Task: estimate the r²SCAN result for Mg on Si's site next to Ti on Si's site in β-Si3N4 (space group P63/m) (net spin 0 μB at charge 0 and 1 μB at charge -1, in a metastable form at charge -1) (remark: the spin is unsure; this method missed its lab check).
Answer: (1-/0) defect level above the top of the valence band 0.25 eV and (1-/0) defect level below the bottom of the conduction band 4.74 eV

Task: estimate the r2SCAN+rVV10//rev-vdW-DF2 result for the reaction CH3CO* → CH3C* + O* on Ir(100) (remark: not checked against measurements).
Answer: ΔE_r (each adsorbed species calculated separately) -0.14 eV

Q: What does r2SCAN+rVV10 give for the etch step (*GeH)(*Si)2Si(OH) + HF(g) + H2O(g) → (*GeH)(*Si)SiF(OH) + *SiH + H2O(g) (HF breaking the Si-Si back bond, with H2O as the proton's relay) on Si0.5Ge0.5(100), with OH on each dimer's Si and H on its Ge, on alternate sides of the row (at the Si that starts bonded to O at 1.66, Si at 2.35, Si at 2.36 and Ge at 2.47 Å, whose 2.35 Å bond breaks, 1.22 nm² cell) (remark: one random arrangement of the alloy)?
A: The ZPE correction to the coadsorption energy of both molecules before reaction is 0.19 eV.

Q: What does r2SCAN on r2SCAN+rVV10 geometries give for the reaction Si-H + NH3 → Si-NH2 + H2 of one molecule with one Si-H bond in hydrogenated amorphous Si network (H12Si108) in which 10% of the atoms are H (at a 1.5 Å bond chosen as representative, where the Si under attack has one H neighbor at 1.50 Å and three Si at 2.33, 2.35 and 2.48 Å, and the leaving H is bound to 1 Si) (remark: barely checked against measurements; a learned potential made the glass; other bonds change too; probably about 0.2 eV too low, to judge by coupled cluster on molecules; the highest of 2 saddles; the molecule is no longer intact at the start)?
A: The energy barrier relative to the most stable pre-reaction complex at the bond is 0.50 eV.

Task: estimate the RPBE-D3//r2SCAN+rVV10 result for acetic acid adsorbed on GaN(0001), with three Cl for every four top Ga atoms (intact molecule, surface coverage 0.95 nm^-2) (remark: not checked against measurements; the slab has an unscreened polarization field; a bond of the surface opens).
Answer: E_ads (negative for stable adsorption) -0.38 eV

Q: What does PBE0-D3(BJ)/SMD//B3LYP-D4 give for Si–Ge bond cleavage in SiH2(GeH3)-GeH3 (a cluster model of SiGe) by aqueous F⁻ in the presence of NH4⁺ (3 more waters included explicitly, 1 mol dm⁻³ etchant with its components already associated, proceeds associatively) (remark: this method missed its lab check; no saddle was found, so a constrained structure stands in for it; in ωB97M-V/SMD it lies below a neighboring minimum, so is no barrier from that side)?
A: The G(TS2) − G(separated reactants) for the Si–Ge bond-breaking step at 25 °C is 79.9 kJ mol⁻¹.

Task: estimate the r2SCAN on HSE06 geometries result for the Zr_Hf-La_Hf complex in m-hafnium oxide (charge +1, spin 1, about C1 symmetry, nucleus: O with 2 Hf at 2.05 to 2.11 Å, 1 O at 2.10 Å and 1 La at 2.34 Å, 3.36 Å from the atom with the most spin) (remark: in a test radical the isotropic part was over 25% off the all-electron value).
Answer: isotropic ¹⁷O hyperfine constant A_iso -38.7 MHz and anisotropic ¹⁷O hyperfine coupling constant b (A∥ = a + 2b) -38.5 MHz

Q: What does RPBE on r2SCAN+rVV10 geometries give for a slab of Pca2_1 Hf0.5Zr0.5O2(111) in contact on both sides with the (111) surface of short-circuited platinum electrodes (6 cation planes thick, ordered alloy, fcc Pt strained to fit the film, abrupt single-domain model, polarization counted from cubic fluorite, with 1/2 O removed and 1/2 N added for each outermost cation at its top interface, polarized away from the top interface) (remark: not checked against measurements; an energy is sensitive to the k-mesh; an electrode reconstructed in the reference capacitor; includes any change in the interface's reconstruction)?
A: The energy change from the stoichiometric interface (relative to O2 and N2 at 0 K, uncorrected) is 3.40 eV per O replaced.

Q: What does rev-vdW-DF2 give for CH3NCH2/TaSi2(10-12) (Si-terminated, Si precoverage 11.8 nm⁻²) (lateral cell area: 1.53 nm²)?
A: The Bader charge on the adsorbate (net) is -1.30 e, the Δφ on adsorption is -0.43 eV and the highest adsorbate normal-mode frequency (harmonic approximation) is 3002 cm^-1.

Task: estimate the ωB97M-V/C-PCM//B3LYP-D4 result for the aqueous oxidation of the Si-Si bond of SiH(OSiH3)2-SiH3 (a cluster model of silicon's native oxide) by peracetic acid with HF (3 additional explicit water molecules, 1 M preassociated etchant, stepwise oxidation) (remark: this method missed its lab check; the change with temperature is unreliable).
Answer: log10(k_Eyring/s⁻¹) per bond at 80 °C with 1 mol/L pre-associated etchant -3.8

Q: What does r2SCAN on HSE06 geometries give for Fe_C in cubic diamond (carbon) (charge -1, spin 1/2, about C3v symmetry, nucleus: C with 4 C at 1.54 to 1.55 Å, 3.04 Å from the atom with the most spin, mean of 3 alike)?
A: The ∫(ρ↑ − ρ↓) dV over the atom's Voronoi cell is 0.002 electrons.

Q: What does LAK with a full core hole on r2SCAN geometries give for an O atom (neighbours Zn at 1.92 Å (which has 4 O), Zn at 1.98 Å (4 O), In at 2.18 Å (6 O), In at 2.20 Å (6 O)) in In-Zn-O in the amorphous phase (In:Zn at. ratio 1:5) (defect-free quenched configuration #1, spectral broadening 1 eV, measured ZnO peak used as the energy calibration standard) (remark: such values missed their lab check; a learned potential made the glass)?
A: The oxygen K-edge photoabsorption onset (defined by σ reaching 0.25 Mb) is 531.76 eV, the normalized first moment of the O K-edge XAS spectrum over 528–548 eV is 538.47 eV, the O K-edge XANES peak energy (peak 1 of 2) is 534.5 eV and the O K-edge XAS peak position (peak 2 of 2) is 538.0 eV.

Q: What does RPBE on rescaled r2SCAN geometries give for the C_i–P_Ru defect pair in ruthenium (space group P63/mmc, no. 194) (pair at 1.71 Å in a cell of 96 lattice sites, no bridging host atoms, 3 Ru in the first shell of C) (remark: not checked against measurements; the interaction reaches far, so further shells and periodic images may matter)?
A: The E_bind (> 0 attractive, < 0 repulsive) is 0.225 eV.

Task: estimate the LAK on r2SCAN geometries result for a metal with a share of the trapped electrons at an O vacancy (charge 0) in amorphous In-Ga-Zn oxide (In:Ga:Zn = 1:3:2) (remark: such values missed their lab check; a learned potential made the glass; some sites include a lasting rearrangement of the glass).
Answer: zinc-67 quadrupolar coupling magnitude C_Q averaged across 7 sites where the atom is zinc 22.2 MHz, smallest absolute ⁶⁷Zn quadrupole coupling constant C_Q among 7 sites occupied by Zn 13.3 MHz, ⁶⁷Zn NMR quadrupolar coupling magnitude abs(C_Q), highest of 7 Zn sites 37.2 MHz, 1σ scatter of absolute ⁶⁷Zn C_Q values over 7 sites occupied by Zn 7.9 MHz, mean abs(C_Q) of ⁷¹Ga for 35 sites with Ga as that atom 19.5 MHz and minimum absolute ⁷¹Ga quadrupolar coupling constant C_Q among 35 sites where that atom is Ga 5.7 MHz

Q: What does r²SCAN give for an additional N atom in a-Ir45Ta55 (one cell, ground-state site, nearest neighbors Ta at 2.08, 2.12, 2.18, 2.23, 2.31 and 2.48 Å, without ZPE correction) (remark: not checked against measurements; a learned potential made the glass)?
A: The solution energy E_s per dissolved atom at the energetically preferred site, from N2 gas is -2.72 eV.

Q: What does PBEsol on r2SCAN geometries give for interstitial K in amorphous WSi2 (initially placed in the largest voids and relaxed, averaged over sites) (remark: the same calculation in r2SCAN missed its lab check; a learned potential made the glass; other atoms move most in some hops; some hops end in hardly any well; some hops don't start from their lowest state; single hops understate the barrier to diffusion)?
A: The migration barrier of the lowest-energy single hop, relative to its starting site is 0.95 eV and the solution energy at the saddle point of the lowest-barrier hop, relative to bulk K is 3.76 eV.